niobium replacing one titanium atom 2.8 Å below the C54 TiSi$_2$(131) surface terminated by silicon and titanium, cell edges a₀ < b₀ < c₀
functional: rev-vdW-DF2
remark: this method missed its lab check on pure metals
substitutional energy of Nb at the Ti site (μ_Nb and μ_Ti from the pure solids): 0.02 eV
segregation energy relative to the equivalent site 4.6 Å below the surface (negative if this site is favored): 0.00 eV

α-cristobalite SiO2(101) with 4.9 single silanols per nm², band of the C-C stretch of CH3 bonded to C (mixed with the skeletal bend at C bonded to three C and Hf; one mode per cell) at the reacting site after the step O-H* + Hf(MeCp)2Me(OMe) → O-Hf(MeCp)2(OMe)* + CH4, 1.6 nm² cell
functional: DFT (PBEsol)
remark: not checked against measurements; another conformer than in r2SCAN+rVV10; the product may have lower forms; rough, from few k-points
in-plane IR intensity per cell (x + y): 24 km/mol

ScF$_3$(100) (6-fold coordinated site), ligand transfer F* + HCl → Cl* + HF, which hands Cl to a top Sc atom (originally bonded to 6 F), surface unit cell of 1.62 nm²
functional: HSE06-D3(BJ)//r2SCAN+rVV10
remark: not checked against measurements
binding energy of the reactant on the surface before reaction (negative if bound): -0.22 eV
reaction energy at infinite separation of both reactants and products: 0.08 eV
energy of the adsorbed product state with respect to the separated reactants: -1.07 eV
energy change on desorption of the gaseous product: 1.16 eV
reaction energy from the separated reactants to the separated products, in the surface's lowest form found: 0.04 eV

CH$_3$OH(ads) → CH$_3$O(ads) + H(ads) on Ru(10-15) with 0.6 nm⁻² of preadsorbed para-cymene, 1.69 nm² cell, cymene: p-cymene
functional: rev-vdW-DF2
remark: this method missed its lab check on clean surfaces' barriers; the search may have missed a lower arrangement of the layer
activation energy from the adsorbed reactant: 0.53 eV
reverse barrier height, E$_b$,rev, from products at infinite separation on the surface: 1.55 eV

sphalerite-type cadmium telluride, H-Cl pair (H$_{i}$–Cl$_{Te}$), charge 0, Cs symmetry, local vibrational mode: the 3rd highest of 4, a bend or wag of H across its bonds to Cd and Cd
functional: r2SCAN meta-GGA
fractional contribution of the defect's hydrogen atom to the kinetic energy of the mode: 0.99
vibration angle of the defect's H atom from a ⟨110⟩ direction: 0 deg

the gas-phase ion-pair formation e⁻ + TeMe(NHtBu) → Te(NHtBu)⁺ + CH3⁻ + e⁻
functional: B2GP-PLYP-D3(BJ)//ωB97X-D3(BJ)
remark: not checked against measurements; a ground state's spin is unsure
thermodynamic threshold energy at 0 K: 9.54 eV

anatase TiO$_2$(001) hydroxylated to 4.7 terminal OH groups/nm², surface Ti atom (bonded to 5 O, and to F of the adsorbate; 1.7 Å below the adsorbate-free surface's top heavy atom; one of 2 alike) beside intact adsorbed SiF4, surface coverage 0.78 nm⁻²
functional: PBEsol ΔSCF on r2SCAN+rVV10 geometries
remark: its lab check passed, but had no case like this; the real surface's full reconstruction is left out; its calibration, in a metal, may not carry over; less sure for a transition metal in a compound
Ti 2p3/2 binding energy (referenced to the vacuum level of the adsorbate-free surface, calibrated to one measured line): 463.15 eV

cod/Rh(100), 1.16 nm² cell, cod: 1,5-cyclooctadiene
functional: RPBE//rev-vdW-DF2
remark: not checked against measurements
mean energy of adsorption per adsorbed species at 0.9 nm⁻² (more negative = stronger binding, zero = unbound): -0.30 eV
mean energy of adsorption per adsorbed species at 1.7 nm⁻² (more negative = stronger binding, zero = unbound): -0.19 eV
mean energy of adsorption per adsorbed species at 3.4 nm⁻² (more negative = stronger binding, zero = unbound): 0.20 eV

C-type yttria, N-N pair (N$_{O}$–N$_{O}$), charge +1, C2 symmetry, atom: one of the defect's two N, with 1 N and 3 Y as neighbours
functional: r2SCAN meta-GGA
highest single-atom vibrational wavenumber with all other atoms frozen: 783 cm⁻¹
Einstein-oscillator wavenumber ν̃_E for one atom vibrating along its second-stiffest axis in an otherwise rigid lattice: 413 cm⁻¹
Einstein-oscillator wavenumber ν̃_E for one atom vibrating along its axis of smallest force constant in an otherwise rigid lattice: 274 cm⁻¹

amorphous indium gallium zinc oxide with an atomic ratio of In:Ga:Zn = 3:1:2, In atom (bonded to 6 O; to 5 O without the defect; 3.98 Å from the defect) at an O vacancy holding two H (charge +2; as one H on metal and a hydroxyl; the missing O was bonded to 4 In; nearest metals In at 2.1 Å, In at 2.3 Å, In at 2.3 Å, In at 2.6 Å and Ga at 3.5 Å)
functional: r2SCAN meta-GGA
remark: not checked against measurements; a learned potential made the glass; without the cell's charged background, about 0.2 eV higher per unit of positive charge; with the core hole its sign may differ
initial-state In 1s core-level binding energy shift relative to the In average in the defect-free film: 0.67 eV
In 1s binding energy shift in the initial-state approximation, relative to the same atom without the defect: 0.01 eV

alpha-aluminum oxide, Ag-for-Al substitution, charge 0, spin 1, about C3 symmetry, nucleus: O with 4 Al at 1.85 to 1.97 Å, 4.73 Å from the atom with the most spin, mean of 3 alike
functional: DD-PBE0 on HSE06 geometries
isotropic ¹⁷O hyperfine constant A$_{iso}$: -1.54 MHz
¹⁷O dipolar hyperfine coupling T (A∥ = a$_{iso}$ + 2T): -0.95 MHz
e²qQ/h for ¹⁷O: 2.53 MHz
site spin magnetisation (Voronoi-cell integration): 0.010 electrons

Re on Ru's site in amorphous Ru46W28N26, mean over sites
functional: PBEsol on r2SCAN geometries
remark: not checked against measurements; a learned potential made the glass; only 2 sites gave a value
ΔE$_{sub}$, reference: bulk Re, bulk Ru: -0.24 eV

wurtzite GaN (P63mc), Sc on Ga's site next to interstitial F, net spin 1 μB at charge 0 and 0 μB at charge -1
functional: HISS
remark: one charge is never the lowest (negative U); one vibration describes it poorly; from an extrapolated curve; such values missed their lab check
Huang–Rhys factor on the q = 0 potential energy surface, starting from the q = -1 structure: 51

bare Co(0001) surface, surface Co atom (bonded to 9 Co, and to N of the adsorbate; 0.2 Å above the adsorbate-free surface's top heavy atom) beside intact adsorbed NH3, surface coverage 1.19 nm⁻²
functional: PBEsol ΔSCF on r2SCAN+rVV10 geometries
remark: about the mean of a spin-split line
ΔBE(Co 2p3/2) vs. the substrate peak: -0.10 eV

bare WC(0001), ending in W, ordered monolayer of the carboxylic acid C19H38O2 (R-COOH → RCOO* + ½ H2, R = octadecyl), packing density 5.47 molecules/nm², 2 per supercell
functional: rev-vdW-DF2
remark: this kind of calculation missed its lab check; a carboxylate has bent over, and binds through its carbon too
coating thickness t (highest atom of the surface before coating to highest atom of the monolayer, H ignored): 22.6 Å

zinc-blende GeSi, H-vacancy pair (H$_{i}$–v$_{Si}$), ordered alloy, total magnetic moment 1 μB for q = 0 and 2 μB for q = -1
functional: r2SCAN meta-GGA
remark: the spin is unsure; such values missed their lab check
emission linewidth at 0 K for electron capture by the 0 charge state: 0.07 eV
emission FWHM at 0 K for hole capture in charge state -1: 0.03 eV